Calculated properties

Q: What does MS-PBEl give for Na3H2At (space group I4/mmm)?
A: The direction-averaged hole mass mh (harmonic mean) is 1.250 m₀.

Task: estimate the DFT-PBEsol result for CsKS (space group R-3m) (with the lattice vectors of CsKSe) (remark: without LO-TO splitting).
Answer: maximum zone-center phonon frequency (no LO-TO splitting) 160 cm^-1

Q: What does PET-OMat-S (machine-learned potential) give for ZrTi5Zn2In4 (space group I4mm)?
A: The S-wave velocity of the polycrystalline material is 2.598 km s⁻¹ and the θD^el is 325.9 K.

Task: estimate the DFT-PBEsol result for LiScAlBiO6 (space group R3) (+1.5% uniaxial strain parallel to [1-100]).
Answer: computed smallest direct gap 1.315 eV